Simulation summary

With isotropic Eliashberg theory in r2SCAN, we obtain for intermetallic Li₈Ag (I4/mmm) (spin-orbit: if heavy) a r2SCAN superconducting transition temperature from isotropic Eliashberg theory including any spin-orbit correction of 0.5 K.
Calculations on Cu2GeTeS2 (Imm2) with r2SCAN+rVV10 yield a formation energy from the elements of -0.30 eV per atom.
Calculations on NaZr2AsTe2 (R-3m) with DFT (r2SCAN) yield a magnetic moment of 0.00 μB/atom.
With r2SCAN+rVV10, we obtain for Zn₂TeS (P-4m2) a formation energy from the elements of -0.69 eV per atom.
Calculations on ε-Ag2V4O11 (C2/m) with HSE06, of the electrons alone, at long wavelengths yield a birefringence of 0.195 and a refractive index of 2.250.
Calculations on Pd3As (I-4) with DFT (r2SCAN) yield a crystal density of 10.69 g/cc, an energy above the convex hull of competing phases of -23 meV/atom, a cohesive energy (E_coh) of 4.16 eV per atom and a DOS(EF) of 0.38 per eV per atom. In experiments on Pd3As (I-4), the density is 10.88 g/cm³ (tetragonal, synthetic).
With r2SCAN, Reuss's bound at 300 K, we obtain for barium yttrium manganese oxide (Ba₂YMn₃O₇) (Pmmm) a bulk modulus (Reuss bound) at room temperature calculated with r²SCAN of 121.1 GPa.
Calculations on Al2SiTe (I-42d) (temperature: 300, grain: 50, mass of: Al, mass: 69.7) with Boltzmann equation in r2SCAN, with Al's mass set to 69.7 yield a coherence fraction κC/(κP + κC) at room temperature from r2SCAN BTE calculations with one element's mass modified of 0.71 %, a Γ_4ph/Γ_total of heat-carrying phonons at room temperature (r2SCAN, BTE, mass of one element changed) of 10.6 %, a κ-weighted median phonon MFP at room temperature with mass substitution on one element (Boltzmann transport, r2SCAN meta-GGA) of 169.7 nm, a lattice thermal conductivity along the a axis at room temperature from the Boltzmann transport equation in r2SCAN with the atomic mass of one element changed of 14.49 W/m-K, a κL along b at room temperature (r2SCAN, phonon BTE, modified mass for one element) of 14.49 W/m-K and a c-axis lattice thermal conductivity at room temperature from the Boltzmann transport equation in r2SCAN with the atomic mass of one element altered of 13.57 W/m-K.
With DFT (PBEsol), we obtain for zirconium tantalum carbide (ZrTa₅C₅) (C2/m) a magnetic moment of 0.00 μB/atom.
With DFT (r2SCAN), we obtain for aluminum vanadium oxide (AlVO₄) (P-1) a highest principal lattice thermal conductivity (LTC) at room temperature from an r2SCAN phonon BTE calculation of 9.22 W/m-K.
Calculations on iron zinc carbide (Fe₃ZnC) (R-3m) with DFT (r2SCAN) yield a magnetic moment of 0.00 μB/atom.
With DFT (r2SCAN), we obtain for the (0001) surface of Sc3Fe7B2 (R-3m) an E_surf of 2.36 J/m².